DFT results

| crystal | space group | system | method | remark | weak-field ordinary Hall coefficient at 295 K with the magnetic field along the a axis [×10⁻¹⁰ m³/C] | ordinary Hall resistivity per unit field ρH/B at 295 K for weak B along c (negative for electron-like conduction) [×10⁻¹⁰ m³/C] | direction-averaged ordinary low-field Hall coefficient RH at 295 K (negative for electrons) [×10⁻¹⁰ m³/C] |
|---|---|---|---|---|---|---|---|
| BNi₆Si₂ | P6̄2m, no. 189 | structure optimized with r2SCAN | PBEsol + Boltzmann transport with a constant relaxation time | the same calculation in r2SCAN missed its lab check on Hall coefficients for a constant mean free path; so anisotropic that a polycrystal's value can lie far from the mean | 1.52 | -1.82 | 0.404 |